DFT results

PBE+D3(BJ) predicts that tetragonal niobium pentafluoride (I4/m) (keeping the BiF5 lattice) has an average nearest-neighbor distance ⟨dNN⟩ of 1.920 Å and a Nb-site bond length averaged over the 6 nearest neighbours of 1.970 Å. DFT-PBE gives In3GaAlSb5 (Cm) (+1.5% uniaxial strain along [100], other dimensions held) an average nearest-neighbor distance ⟨dNN⟩ of 2.763 Å, a shortest center-to-vertex distance in the Ga coordination polyhedron of 2.723 Å and a distance from Ga to its farthest first-shell neighbor of 2.743 Å.